Calculated properties

Within BEEF-vdW, tetragonal V<sub>8</sub>W (space group I4/mmm) is found to have an electronic DOS in a window of about ±0.4 eV centered on the Fermi energy of 1.494 states/eV per atom. The (100) surface plane of tetragonal ThAsS (space group P4/nmm) (d<sub>slab</sub> = 9.9 Å) was studied in r²SCAN+SOC, where its electronic DOS in a window of about ±0.2 eV centered on the Fermi energy equals 0.396 states/eV per atom. Within r2SCAN, a neutral Ni-on-As antisite in Rb2NiAs2 (space group Cmcm) (30-atom cell) is found to have a largest single-site spin moment (m<sub>max</sub>) of 0.689 Bohr magnetons. The (10-11) surface plane of rhombohedral CaSn<sub>2</sub>Bi<sub>2</sub> (space group R-3m) (d<sub>slab</sub> = 11.6 Å) was studied in SOGGA, where its electronic DOS in a window of about ±0.2 eV centered on the Fermi energy equals 0.465 states/eV per atom.